* monoclinic SrAgSbSe3 (space group P2_1/m): PET-OMat-S+D3(BJ) (machine-learned potential) G_H 19.15 GPa, Hill-averaged Young's modulus 49.91 GPa, highest zone-center phonon frequency of the computed cell 175.0 cm⁻¹, ν (Hill average) 0.303, longitudinal wave speed c_L in a polycrystal 3.359 km s⁻¹, aggregate shear-wave velocity V_S 1.786 km s⁻¹
* rhombohedral Sr6SiGeN6 (space group R3): MACE-MPA-0 (machine-learned potential) G_H 37.46 GPa, Hill-averaged Young's modulus 92.68 GPa, highest zone-center phonon frequency of the computed cell 649.1 cm⁻¹, ΔE_mix vs. R-3 Sr3GeN3 and R-3 Sr3SiN3 -7.978 meV/atom, ν (Hill average) 0.237, longitudinal wave speed c_L in a polycrystal 4.913 km s⁻¹
* triclinic Rb2Cd2OSeS (space group P-1): MACE-MPA-0 (machine-learned potential) G_H 11.55 GPa, Hill-averaged Young's modulus 29.57 GPa, highest zone-center phonon frequency of the computed cell 513.0 cm⁻¹, ΔE_mix vs. C2/m Rb2Cd2OSe2 and C2/m Rb2Cd2OS2 -0.599 meV/atom, ν (Hill average) 0.280, longitudinal wave speed c_L in a polycrystal 2.891 km s⁻¹
* CaY2Zn2 (space group P4/mbm): PET-OMAD-S (machine-learned potential) G_H 15.46 GPa, Hill-averaged Young's modulus 41.73 GPa, elastic modulus C11 60.82 GPa, elastic modulus C12 36.17 GPa, elastic modulus C13 40.49 GPa, elastic modulus C33 59.80 GPa
* Hg6TeSSe4 (space group Cm): SOGGA G_H 13.65 GPa, Hill-averaged Young's modulus 37.66 GPa, highest zone-center phonon frequency of the computed cell 249.9 cm⁻¹, ν (Hill average) 0.379, longitudinal wave speed c_L in a polycrystal 2.954 km s⁻¹, aggregate shear-wave velocity V_S 1.303 km s⁻¹
* Hf2ZrIn3 (space group Cmmm): MACE-MPA-0 (machine-learned potential) G_H 50.74 GPa, Hill-averaged Young's modulus 131.5 GPa, ν (Hill average) 0.295, longitudinal wave speed c_L in a polycrystal 4.171 km s⁻¹, aggregate shear-wave velocity V_S 2.248 km s⁻¹, elastic Debye temperature θ_D 267.3 K
* tetragonal Ta4MoW3N4 (space group I4mm): PET-OMat-S (machine-learned potential) G_H 158.1 GPa, Hill-averaged Young's modulus 405.9 GPa, highest zone-center phonon frequency of the computed cell 608.6 cm⁻¹, ΔE_mix vs. P4/nmm TaMoN and P4/nmm TaWN -1.161 meV/atom, ν (Hill average) 0.284, longitudinal wave speed c_L in a polycrystal 5.787 km s⁻¹
* Nb4Co4Si3Ge (space group P-43m): MACE-MPA-0 (machine-learned potential) G_H 82.91 GPa, Hill-averaged Young's modulus 218.2 GPa, highest zone-center phonon frequency of the computed cell 299.0 cm⁻¹, ΔE_mix vs. F-43m NbCoGe and F-43m NbCoSi 2.752 meV/atom, ν (Hill average) 0.316, longitudinal wave speed c_L in a polycrystal 6.694 km s⁻¹
* tetragonal MgCuP (space group P4/nmm): PBEsol G_H 48.50 GPa, Hill-averaged Young's modulus 125.3 GPa, elastic modulus C11 187.0 GPa, elastic modulus C12 28.45 GPa, elastic modulus C13 75.91 GPa
* orthorhombic Fe3Co3Ni2 (space group Fmmm): EAM (force field) G_H 52.19 GPa, Hill-averaged Young's modulus 140.5 GPa, ν (Hill average) 0.346, longitudinal wave speed c_L in a polycrystal 5.105 km s⁻¹, aggregate shear-wave velocity V_S 2.475 km s⁻¹, elastic Debye temperature θ_D 369.6 K
* orthorhombic Hf2NiC (space group Cmcm): PET-OMat-S (machine-learned potential) G_H 92.01 GPa, Hill-averaged Young's modulus 235.7 GPa, ν (Hill average) 0.281, longitudinal wave speed c_L in a polycrystal 4.963 km s⁻¹, aggregate shear-wave velocity V_S 2.741 km s⁻¹, elastic Debye temperature θ_D 372.9 K
* tetragonal Pb2TiSnO6 (space group P4/mmm): GAM G_H 79.43 GPa, Hill-averaged Young's modulus 202.2 GPa, elastic modulus C11 263.3 GPa, elastic modulus C12 85.94 GPa, elastic modulus C13 100.6 GPa, elastic modulus C33 235.9 GPa